DFT results

With ωB97M-V/SMD//B3LYP-D4, we obtain for the aqueous cleavage of the Si-Sb bond of Si(OH)3-SbH2 (a cluster model of antimony-doped silicon) by water (3 additional explicit water molecules, pure water, associative mechanism) (remark: this method missed its lab check) an in vacuo electronic energy contribution to the free energy of activation at 25 °C of 64.3 kJ mol⁻¹, a solvation part of ΔG_act (continuum model, T = 25 °C) of -53.1 kJ mol⁻¹, a ΔZPE term of the free-energy barrier ΔG‡ at 25 °C of 5.4 kJ mol⁻¹, a finite-temperature enthalpy correction to the Gibbs free energy barrier (without ZPVE) at 25 °C of -1.4 kJ mol⁻¹ and a −TΔS contribution to ΔG‡ at 25 °C of 45.3 kJ mol⁻¹.
Calculations on the aqueous cleavage of the Si-C bond of SiF3-CH2SiH3 (a cluster model of SiC or SiCO) by F⁻ with NH4⁺ (associative mechanism, 3 additional explicit waters, preformed etchant complex at 1 mol/L) with ωB97M-V/SMD//B3LYP-D4 (remark: this method missed its lab check) yield an in vacuo electronic energy contribution to the free energy of activation at 25 °C of 193.2 kJ mol⁻¹, a solvation part of ΔG_act (continuum model, T = 25 °C) of -71.1 kJ mol⁻¹, a ΔZPE term of the free-energy barrier ΔG‡ at 25 °C of -7.6 kJ mol⁻¹, a finite-temperature enthalpy correction to the Gibbs free energy barrier (without ZPVE) at 25 °C of -4.7 kJ mol⁻¹ and a −TΔS contribution to ΔG‡ at 25 °C of 11.6 kJ mol⁻¹.